Simulation summary

Q: What does PBEsol give for SrRhNiBi2 (space group P4/nmm)?
A: The E_f is -0.38 eV per atom.

Task: estimate the SevenNet-0 (machine-learned potential) result for CrMnP₂ (space group Pmn2₁).
Answer: E_f -0.65 eV per atom

Q: What does SevenNet-0 (machine-learned potential) give for Nb6CoRh (space group P-4m2) (2 + 2 superlattice)?
A: The E_f is -0.14 eV per atom.

Q: What does r2SCAN give for Pb₂Mg₂Sn₂Te₃Se₃ (space group Pc) ((2,2) superlattice) (remark: doubtful: it includes the strain energy of another functional's geometry)?
A: The E_f is -0.66 eV per atom.

Q: What does SCAN give for MnNbCo₄ (space group F-43m) ((1,1) superlattice) (remark: doubtful: it includes the strain energy of another functional's geometry)?
A: The E_f is -0.16 eV per atom.

Task: estimate the vdW-DF2 result for Cr₂TiSe₄ (space group C2/m) (remark: doubtful: it includes the strain energy of another functional's geometry).
Answer: E_f -0.65 eV per atom

Q: What does TM give for Hf2CrCd (space group P4/mmm) (remark: doubtful: it includes the strain energy of another functional's geometry)?
A: The E_f is 0.03 eV per atom.

Q: What does HSE06 give for AgGa₃AsPSe₂ (space group Pmm2) ((3,3) superlattice)?
A: The E_f is -0.52 eV per atom.

Q: What does r2SCAN+D4 give for orthorhombic gallium(III) selenide (space group Imm2)?
A: The E_f is -0.69 eV per atom.
As measured, Ga2Se3 (phase not stated) has a formation enthalpy of -406 kJ/mol (298 K, emf cell).

Task: estimate the LDA result for an ultrathin sheet of MgSnSi₂O₆ (remark: doubtful: it includes the strain energy of another functional's geometry).
Answer: E_f -2.62 eV per atom

Q: What does PBEsol give for Fe₃AlSiGe (space group P4/mmm) ((1,1) superlattice)?
A: The E_f is -0.38 eV per atom.

Q: What does MACE-MPA-0 (machine-learned potential) give for Hf₃Si (space group Pm-3n)?
A: The E_f is -0.30 eV per atom.